Simulation summary

Calculations on a neutral N monovacancy (V_N) (next to 5 Ti and 1 Zr) in monoclinic HfZr3Ti4N4 (space group Pm) (24-atom supercell) with r2SCAN+rVV10 yield a density of states within about 0.4 eV of the Fermi level of 0.561 states/eV per atom.
With DFT-PBEsol, we obtain for a neutral La monovacancy (V_La) (12-fold site) in orthorhombic La2Al2Ge (space group Cmcm) (30-atom supercell, referenced to the pure elements) a formation energy of 3.80 eV.